Computed values

r2SCAN, from the Fermi surface predicts that Rh2TiSn in I4/mmm has a mean intraband plasma frequency of 2.65 eV.
r2SCAN, from the Fermi surface gives Ti5CuGa3 in P63/mcm a mean intraband plasma frequency of 2.19 eV.
r2SCAN+rVV10, from the Fermi surface gives Tl₅Cd₂Te₅ in C2/m, no. 12 a mean intraband plasma frequency of 2.18 eV.
r2SCAN, from the Fermi surface predicts that V2B3 in Cmcm has a mean intraband plasma frequency of 4.56 eV.
r2SCAN+rVV10, from the Fermi surface gives Sr2Au2Sn in P4/mbm a mean intraband plasma frequency of 4.43 eV.
r2SCAN, from the Fermi surface predicts that La₂Al₃Sn in Pmm2, no. 25 has a mean intraband plasma frequency of 3.31 eV.
r2SCAN, from the Fermi surface predicts that Chevrel phase LiMo₆Se₈ in R-3, no. 148 has a mean intraband plasma frequency of 1.32 eV.
r2SCAN, from the Fermi surface predicts that YAu₈Al₄ in I4/mmm, no. 139 has a mean intraband plasma frequency of 5.09 eV.
r2SCAN, from the Fermi surface gives VWB2 in Amm2 a mean intraband plasma frequency of 5.72 eV.
r2SCAN, from the Fermi surface predicts that OsGe2 in C2/m has a mean intraband plasma frequency of 0.77 eV.
r2SCAN+rVV10, from the Fermi surface gives NaSn4S8 in F-43m a mean intraband plasma frequency of 2.53 eV.
r2SCAN, from the Fermi surface gives Y₄ZnGa₃ in Imm2, no. 44 a mean intraband plasma frequency of 2.75 eV.
r2SCAN, from the Fermi surface gives ZrRu₂Au in P4/mmm, no. 123 a mean intraband plasma frequency of 5.67 eV.
r2SCAN, from the Fermi surface gives ZrIn in P4/mmm, no. 123 a mean intraband plasma frequency of 5.05 eV.
r2SCAN, from the Fermi surface gives Mo₄Ni₃ in P6/mmm, no. 191 a mean intraband plasma frequency of 4.86 eV.
r2SCAN, from the Fermi surface predicts that Y4GeTe3 in R-3m has a mean intraband plasma frequency of 3.28 eV.
r2SCAN, from the Fermi surface gives SrMg5Al2 in Immm a mean intraband plasma frequency of 4.52 eV.
r2SCAN, from the Fermi surface gives ScNi₄Sn in F-43m, no. 216 a mean intraband plasma frequency of 2.97 eV.
r2SCAN, from the Fermi surface gives Ti₅Ga₂C₃ in R-3m, no. 166 a mean intraband plasma frequency of 3.51 eV.
r2SCAN, from the Fermi surface predicts that Li₆Cd₃Tl in P2₁/m, no. 11 has a mean intraband plasma frequency of 5.04 eV.
r2SCAN, from the Fermi surface gives Mo4Ru in R-3m a mean intraband plasma frequency of 6.43 eV.
r2SCAN, from the Fermi surface predicts that Ti₃MoAl₂ in P-3m1, no. 164 has a mean intraband plasma frequency of 1.62 eV.
r2SCAN, from the Fermi surface gives Ti₄PbC₃ in P6₃/mmc, no. 194 a mean intraband plasma frequency of 3.41 eV.
r2SCAN, from the Fermi surface gives Co2Pt3 in I4/mmm a mean intraband plasma frequency of 6.60 eV.
r2SCAN, from the Fermi surface gives Ta5Si3N in P63/mcm a mean intraband plasma frequency of 3.76 eV.
r2SCAN, from the Fermi surface predicts that Nb₃Te in Pm-3n, no. 223 has a mean intraband plasma frequency of 4.61 eV.
r2SCAN, from the Fermi surface predicts that Pt₅InP in P4/mmm, no. 123 has a mean intraband plasma frequency of 3.47 eV.
r2SCAN, from the Fermi surface predicts that Sb₄AsSe₇ in P-3m1, no. 164 has a mean intraband plasma frequency of 2.20 eV.
r2SCAN+rVV10, from the Fermi surface gives HfSe in P-6m2, no. 187 a mean intraband plasma frequency of 0.96 eV.
r2SCAN, from the Fermi surface gives HfTiN₂ in R-3m, no. 166 a mean intraband plasma frequency of 6.98 eV.
r2SCAN, from the Fermi surface gives Li₆TlPb₃ in P2₁/m, no. 11 a mean intraband plasma frequency of 3.53 eV.
r2SCAN, from the Fermi surface gives SrRh₂B₂ in Fddd, no. 70 a mean intraband plasma frequency of 2.32 eV.